With ωB97M-V//ωB97X-D3(BJ), we obtain for gaseous Ni(CO)3(N2) (name: tricarbonyl(dinitrogen)nickel) (remark: not checked against measurements) an adiabatic electron affinity (anion is a weakly bound complex of fragments) of 0.77 eV and a vertical detachment energy (VDE) of the anion as a loosely bound fragment complex of 1.07 eV.
With ωB97M-V//ωB97X-D3(BJ), we obtain for gaseous TaMeCl3 (name: trichloro(methyl)tantalum) (remark: not checked against measurements; a ground state's spin is unsure) an EA_ad of 1.47 eV and a negative-ion vertical detachment energy of 1.88 eV.
With r2SCAN-D4//ωB97X-D3(BJ), we obtain for gaseous Co(SiH3) (name: (silyl)cobalt) (remark: not checked against measurements; the double hybrid and the other functionals disagree; a ground state's spin is unsure) an EA_ad of 0.96 eV and a negative-ion vertical detachment energy of 1.19 eV.
Calculations on gaseous Ru(CO) (name: carbonylruthenium) with CCSD(T)//ωB97X-D3(BJ) (remark: not checked against measurements; spin-contaminated) yield an EA_ad of 1.33 eV and a negative-ion vertical detachment energy of 1.36 eV.
With r2SCAN-D4//ωB97X-D3(BJ), we obtain for gaseous BCl2(NMe2) (name: dichloro(dimethylamino)borane) (remark: not checked against measurements; the ion is at best metastable; a dipole-bound anion wouldn't show in this basis) an EA_ad of -0.43 eV.
With ωB97M-V//ωB97X-D3(BJ), we obtain for gaseous SiHNH (remark: not checked against measurements) an EA_ad of 1.71 eV.
With B2GP-PLYP-D3(BJ)//ωB97X-D3(BJ), we obtain for gaseous GaMe(hfac) (name: (hexafluoroacetylacetonato)(methyl)gallium) (remark: not checked against measurements; a ground state's spin is unsure) an EA_ad of 1.58 eV and a negative-ion vertical detachment energy of 2.80 eV.
With ωB97M-V//ωB97X-D3(BJ), we obtain for gaseous SiCl3SiHCl (remark: not checked against measurements) an EA_ad of 2.98 eV.
With B2GP-PLYP-D3(BJ)//ωB97X-D3(BJ), we obtain for gaseous TiFCl (name: chlorofluorotitanium) (remark: not checked against measurements; a ground state's spin is unsure; spin-contaminated) an EA_ad of 1.08 eV and a negative-ion vertical detachment energy of 1.12 eV.
With PBE0-D3(BJ)//ωB97X-D3(BJ), we obtain for gaseous Ru(acac)(CO) (name: (acetylacetonato)(carbonyl)ruthenium) (remark: not checked against measurements; a ground state's spin is unsure) an EA_ad of 1.18 eV.
With B2GP-PLYP-D3(BJ)//ωB97X-D3(BJ), we obtain for gaseous Hf(MeCp)(NMe2)2 (name: bis(dimethylamido)(methylcyclopentadienyl)hafnium) (remark: not checked against measurements; more diffuse functions might bind the anion more) an EA_ad of 0.14 eV and a negative-ion vertical detachment energy of 0.22 eV.
With ωB97M-V//ωB97X-D3(BJ), we obtain for gaseous Ir(OH2) (name: aquairidium) (remark: not checked against measurements; a ground state's spin is unsure) an adiabatic electron affinity (anion is a weakly bound complex of fragments) of 1.54 eV.
With r2SCAN-D4//ωB97X-D3(BJ), we obtain for gaseous GaH3(OMe2) (name: (dimethyl ether)trihydridogallium) (remark: not checked against measurements; the ion is at best metastable; a dipole-bound anion wouldn't show in this basis) an adiabatic electron affinity (anion is a weakly bound complex of fragments) of -0.02 eV.
With CCSD(T)//ωB97X-D3(BJ), we obtain for gaseous ZnEt(NHMe) (name: ethyl(methylamido)zinc) (remark: not checked against measurements; the ion is at best metastable) an EA_ad of -0.39 eV and a negative-ion vertical detachment energy of 0.42 eV.
Calculations on gaseous Rh(C4H6) (name: (butadiene)rhodium) with PBE0-D3(BJ)//ωB97X-D3(BJ) (remark: not checked against measurements; a ground state's spin is unsure) yield an EA_ad of 0.41 eV and a negative-ion vertical detachment energy of 0.61 eV.
With B2GP-PLYP-D3(BJ)//ωB97X-D3(BJ), we obtain for gaseous SnMe3(SiMe3) (name: trimethyl(trimethylsilyl)tin) (remark: not checked against measurements; the ion is at best metastable) an EA_ad of -0.62 eV and a negative-ion vertical detachment energy of 0.52 eV.
Calculations on gaseous RuCpCl (name: chloro(cyclopentadienyl)ruthenium) with CCSD(T)//ωB97X-D3(BJ) (remark: not checked against measurements; a ground state's spin is unsure) yield an EA_ad of 0.80 eV and a negative-ion vertical detachment energy of 0.89 eV.
With PBE0-D3(BJ)//ωB97X-D3(BJ), we obtain for gaseous GaMe2(OMe) (name: methoxodimethylgallium) (remark: not checked against measurements; the ion is at best metastable) an EA_ad of 0.03 eV and a negative-ion vertical detachment energy of 0.94 eV.
With B2GP-PLYP-D3(BJ)//ωB97X-D3(BJ), we obtain for gaseous CdH2 (name: cadmium dihydride) (remark: not checked against measurements; the ion is at best metastable) an EA_ad of -0.26 eV and a negative-ion vertical detachment energy of 0.23 eV.
Calculations on gaseous RuCpH (name: (cyclopentadienyl)hydridoruthenium) with ωB97M-V//ωB97X-D3(BJ) (remark: not checked against measurements; a ground state's spin is unsure) yield an EA_ad of 0.56 eV and a negative-ion vertical detachment energy of 0.71 eV.
Calculations on gaseous SnMe3(dmae) (name: (2-dimethylaminoethoxo)trimethyltin) with ωB97M-V//ωB97X-D3(BJ) (remark: not checked against measurements; the ion is at best metastable; a dipole-bound anion wouldn't show in this basis) yield an EA_ad of -0.45 eV.
Calculations on gaseous BCl(dmae) (name: chloro(2-dimethylaminoethoxo)boron) with ωB97M-V//ωB97X-D3(BJ) (remark: not checked against measurements) yield an adiabatic electron affinity (anion is a weakly bound complex of fragments) of 0.89 eV.
Calculations on gaseous Ta(SH)4 (name: tetrakis(sulfanyl)tantalum) with CCSD(T)//ωB97X-D3(BJ) (remark: not checked against measurements; a ground state's spin is unsure) yield an EA_ad of 1.47 eV and a negative-ion vertical detachment energy of 1.73 eV.
Calculations on gaseous Co(OH2) (name: aquacobalt) with ωB97M-V//ωB97X-D3(BJ) (remark: not checked against measurements) yield an adiabatic electron affinity (anion is a weakly bound complex of fragments) of 0.76 eV.
With r2SCAN-D4//ωB97X-D3(BJ), we obtain for gaseous ZrH2Cl (name: chlorodihydridozirconium) (remark: not checked against measurements; a structure keeps a stray imaginary mode; a ground state's spin is unsure) an EA_ad of 1.14 eV.
With r2SCAN-D4//ωB97X-D3(BJ), we obtain for gaseous hmds (name: bis(trimethylsilyl)aminyl radical) (remark: this method's mean absolute error is over its lab check's limit) an EA_ad of 2.45 eV.
With PBE0-D3(BJ)//ωB97X-D3(BJ), we obtain for gaseous AlMe2(tBu) (name: (tert-butyl)dimethylaluminium) (remark: not checked against measurements; the ion is at best metastable) an EA_ad of 0.18 eV and a negative-ion vertical detachment energy of 0.87 eV.
Calculations on gaseous GeH3(OSiMe3) (name: (trimethylsiloxy)germane) with B2GP-PLYP-D3(BJ)//ωB97X-D3(BJ) (remark: not checked against measurements; the ion is at best metastable) yield an EA_ad of -0.59 eV and a negative-ion vertical detachment energy of 1.48 eV.
With r2SCAN-D4//ωB97X-D3(BJ), we obtain for gaseous AlMe2(OAc) (name: (acetato)dimethylaluminium) (remark: not checked against measurements; the ion is at best metastable) an EA_ad of -0.13 eV and a negative-ion vertical detachment energy of 1.24 eV.
With PBE0-D3(BJ)//ωB97X-D3(BJ), we obtain for gaseous Hf(MeCp)2Me(OMe) (name: methoxo(methyl)bis(methylcyclopentadienyl)hafnium) (remark: not checked against measurements; more diffuse functions might bind the anion more; the ion is at best metastable) an EA_ad of -0.30 eV and a negative-ion vertical detachment energy of 0.15 eV.
Calculations on gaseous SiCl2(NMe2)2 (name: dichlorobis(dimethylamino)silane) with r2SCAN-D4//ωB97X-D3(BJ) (remark: not checked against measurements; the ion is at best metastable; a dipole-bound anion wouldn't show in this basis) yield an EA_ad of -0.03 eV.
Calculations on gaseous AlMe2I (name: iododimethylaluminium) with B2GP-PLYP-D3(BJ)//ωB97X-D3(BJ) (remark: not checked against measurements) yield an EA_ad of 0.54 eV and a negative-ion vertical detachment energy of 1.46 eV.